## Ca2RhZn3 (R-3m), neutral Zn vacancy, 24-atom cell
HSE results
DOS within ~0.4 eV of E$_F$: 0.424 states/eV per atom

## ZrKSe$_2$F (#11)
HSE results
theoretical width of the largest electronic gap close to E$_F$: 1.969 eV
theoretical electronic gap between occupied and empty levels: 1.969 eV

## Sn$_2$Si$_4$C$_5$Ge (#3), neutral C-site vacancy (site 1 of 3), 24-site supercell
HISS+SOC results
theoretical width of the largest electronic gap close to E$_F$: 1.097 eV
theoretical electronic gap between occupied and empty levels: 1.097 eV

## MgSc4PtCu2 (R-3m), (10-10) surface, 6.7 Å film
GGA-PBEsol results
work function Φ: 3.41 eV

## Fe$_{13}$Si$_3$ (#221), neutral Fe-site vacancy (site 4 of 4), 32-site supercell
r²SCAN results
DOS within ~0.4 eV of E$_F$: 0.660 states/eV per atom
spin polarization near the Fermi level: -41.85 %
total magnetic moment per cell: 60.83 μ_B
maximum atom-resolved spin moment: 2.946 μ_B

## MoV$_2$ (#139), (1 1 0) facet, film 10.6 angstroms in thickness
r²SCAN results
surface energy per unit area: 2.70 J/m^2

## RuMoGe$_4$ (#11)
PET-MAD-S 1.6 (machine-learned potential) results
V/N: 15.5 Å^3/atom

## CdAg$_4$Ge$_2$S$_7$ (#9), Br substitutional on S (site 6 of 7), sublattice concentration 1/14
GGA-PBEsol results
energy of substitution: 0.37 eV

## InTi$_2$N (#166), Al substitutional on In, sublattice concentration 1/7
mBEEF results
DOS within ~0.4 eV of E$_F$: 0.534 states/eV per atom

## Cu$_3$Ag$_5$ (#12), (1 0 0) facet, film 9.0 angstroms in thickness
HSE results
DOS within ~0.2 eV of E$_F$: 0.222 states/eV per atom

## AlHg$_2$AgS$_4$ (#121), In substitutional on Hg, sublattice concentration 1/8
r²SCAN results
lattice constant a: 5.863 Å
c-axis lattice parameter: 11.06 Å
mean dopant–neighbour distance over the 4 closest atoms: 2.513 Å
change in cell volume per atom: 0.970 %

## Sn$_2$Zn$_2$La$_3$ (#71), (0 1 0) facet, film 9.0 angstroms in thickness
GGA-PBEsol results
DOS within ~0.2 eV of E$_F$: 1.008 states/eV per atom

## Ni$_9$W$_4$ (#166)
HSE results
theoretical band-gap energy: 0.00 eV

## Ir8Ni3 (C2/m), (100) surface, 8.1 Å film
GGA-PBEsol results
work function Φ: 5.32 eV

## Mo$_4$W$_5$Ta (#123), (1 1 0) facet, film 6.7 angstroms in thickness
r2SCAN+rVV10+SOC results
theoretical band-gap energy: 0.00 eV

## full-Heusler Co$_2$MnSi, Au substitutional on Si, doped with 25% gold
GGA-PBEsol results
lattice constant a: 5.619 Å
mean dopant–neighbour distance over the 8 closest atoms: 2.547 Å
change in cell volume per atom: 3.244 %

## PbCs$_2$BrI$_3$ (#71)
r²SCAN results
ΔE$_f$: -1.56 eV/atom

## FeSc$_2$Mg (#123), (1 1 0) facet, film 6.6 angstroms in thickness
GGA-PBEsol results
work function Φ: 3.71 eV

## Zn$_3$Mg$_4$ (#148)
LDA results
DOS within ~0.4 eV of E$_F$: 0.305 states/eV per atom

## In2Ga4As3Sb3 (P31m), (10-10) surface, 19.1 Å film
HISS+SOC results
theoretical band-gap energy: 0.98 eV

## W$_5$Ta$_3$ (#123)
HISS results
DOS within ~0.2 eV of E$_F$: 0.400 states/eV per atom

## fergusonite YNbO4 (C2/c), Te substituting for Nb, 1 in 8
GGA-PBEsol results
energy of substitution: 7.02 eV

## Ir$_5$V (#65), (0 1 0) facet, film 11.4 angstroms in thickness
HISS results
work function Φ: 5.09 eV

## SnCuScS$_3$ (#11), Zn substitutional on Cu, sublattice concentration 1/6
WC results
remark: doubtful: it includes the strain energy of another functional's geometry
energy of substitution: 0.41 eV